DFT results

compound	space group	case	functional	remark	result
MnHg<sub>3</sub>Se<sub>4</sub>	#215	alternating spin-up and spin-down (110) planes	PBEsol	-	maximum spin magnetic moment on a single atom 4.067 μ_B; ΔE vs. FM start -43.35 meV per Mn atom
TiSn<sub>3</sub>S<sub>8</sub>	#156	-	r2SCAN+D3(BJ)	-	unit-cell parameter a 3.603 angstrom; unit-cell parameter c 23.65 angstrom; calculated density 4.125 g/cc; mean NN distance 2.531 angstrom; shortest Ti–neighbor distance in the first coordination shell 2.464 angstrom; longest Ti–X distance (X = first-shell neighbor) 2.466 angstrom
Y<sub>2</sub>FeAu	#123	under biaxial strain of +0.75% in the (001) plane	PBEsol+DMFT	-	max. long-lived d moment (PM state) 0.954 μ_B; instantaneous d-shell moment (maximum over sites) 1.946 μ_B; quasiparticle mass enhancement factor m*/m<sub>b</sub> 1.782
Cs<sub>2</sub>Ag<sub>2</sub>ZrSe<sub>4</sub>	#21	-	GAM	-	volume 35.6 Å³/atom
Nb<sub>4</sub>Ru<sub>2</sub>NiAl<sub>9</sub>	#99	-	r²SCAN	-	elastic stiffness constant C<sub>33</sub> 206.2 GPa; elastic stiffness constant C<sub>44</sub> 96.05 GPa; Poisson's ratio (Voigt–Reuss–Hill average) 0.307; longitudinal wave speed c<sub>L</sub> in a polycrystal 6.471 km s⁻¹; polycrystalline shear wave velocity 3.416 km s⁻¹; elastic Debye temperature θ<sub>D</sub> 459.0 K
Ni5Sn	Cmmm	+2% biaxial strain in the (001) plane	r²SCAN	-	density of states N(E) averaged over approximately E<sub>F</sub> ± 0.2 eV 1.384 states/eV per atom; strain energy 5.061 meV per atom; mean in-plane normal stress in the tension-positive convention 3.356 GPa
Sc2Zr2O7	Fd-3m	-	r2SCAN0	-	theoretical band gap E<sub>g</sub> 4.39 eV
Mg<sub>2</sub>LuAu<sub>2</sub>Ga<sub>2</sub>	#166	-	r²SCAN	-	volume 19.3 Å³/atom
Mn<sub>3</sub>Ni<sub>7</sub>	#12	-	MEAM (force field)	not the ground state	volume 11.4 Å³/atom
Ti<sub>2</sub>NbAl<sub>5</sub>	#139	-	r2SCAN+rVV10	-	density of states N(E) averaged over approximately E<sub>F</sub> ± 0.2 eV 0.570 states/eV per atom
ScFeC<sub>2</sub>	#38	under biaxial strain of +0.8% in the (001) plane	LDA	-	orbital magnetic moment of the most magnetic element 0.021 μ_B; strain energy 1.160 meV per atom; mean in-plane normal stress in the tension-positive convention 2.425 GPa
YLu<sub>2</sub>Au<sub>3</sub>	#123	at the lattice parameters of YSc<sub>2</sub>Au<sub>3</sub>	PBEsol	-	density of states N(E) averaged over approximately E<sub>F</sub> ± 0.2 eV 0.516 states/eV per atom
InCuO	#67	-	MACE-MPA-0 (machine-learned potential)	without LO-TO splitting	highest-frequency Γ mode without LO–TO splitting 612 cm^-1
CoNi2InSb	P-6m2	+0.75% uniaxial strain along [1-100]	r²SCAN	-	volume 15.3 Å³/atom
ScV<sub>2</sub>	#191	under biaxial strain of +3% in the (0001) plane	r²SCAN	-	volume 17.0 Å³/atom
Ta<sub>2</sub>Co<sub>8</sub>NiGa	#156	-	r²SCAN	doubtful: it includes the strain energy of another functional's geometry	formation energy per atom -0.01 eV/atom
ScZr<sub>2</sub>Au<sub>3</sub>Al<sub>3</sub>	#38	-	PBEsol	-	volume 18.2 Å³/atom
LaMnCuP2	F222	-	PBEsol	-	formation energy per atom -0.85 eV/atom
PdCo<sub>2</sub>PtGe<sub>2</sub>	#38	-	HSE12s	-	theoretical band gap E<sub>g</sub> 0.00 eV
AlGaP2Te4Se4	P1	+1% uniaxial strain along [100], other dimensions held	r²SCAN	-	electron band mass 0.63 m0
Pb<sub>5</sub>ZnSe<sub>5</sub>Te	#143	-	ωB97X	-	theoretical band gap E<sub>g</sub> 4.64 eV
TaNiGe	#44	-	LDA	-	formation energy per atom -0.45 eV/atom
HfSSe	C2/m	-	mBEEF	-	harmonic average of the effective mass of holes over crystal directions 0.316 m0
Pd<sub>5</sub>Cu<sub>3</sub>	#193	-	PBEsol	-	volume 13.8 Å³/atom
In<sub>5</sub>Ga<sub>3</sub>Se<sub>7</sub>S	#156	-	PBEsol+D3(BJ)	-	theoretical min. direct gap 0.529 eV
Ca<sub>2</sub>In<sub>3</sub>MnS<sub>8</sub>	#166	-	r²SCAN	-	net magnetization 0.29 μB per atom
VCr<sub>2</sub>CoRh<sub>4</sub>	#139	P = 6 GPa	PBEsol	doubtful	theoretical band gap E<sub>g</sub> 0.00 eV
Cs2RbMnO4	Imm2	spins parallel	LDA+U	-	volume 20.8 Å³/atom
Ti<sub>3</sub>Te<sub>4</sub>	#176	-	r²SCAN	-	calculated density 5.800 g/cc; mean NN distance 2.758 angstrom; unit-cell parameter a 10.59 angstrom; unit-cell parameter c 3.855 angstrom; ⟨d⟩ from the Ti site to its 5 NNs 2.773 angstrom
FeBaSeO6	C2, monoclinic	↑↓↑↓ spin order	PBEsol	-	mean NN distance 1.925 angstrom
HfZr<sub>3</sub>S<sub>3</sub>Se<sub>5</sub>	#8	P = 2 GPa	GFN1-xTB (tight binding)	doubtful: it relaxed to a cell whose proportions differ from the given one's by over 8%	theoretical min. direct gap 0.060 eV
GdAg2In	Fm-3m	-	PBEsol	-	density of states N(E) averaged over approximately E<sub>F</sub> ± 0.4 eV 0.667 states/eV per atom; spin polarization ratio near the Fermi energy -46.31 %; maximum spin magnetic moment on a single atom 7.022 μ_B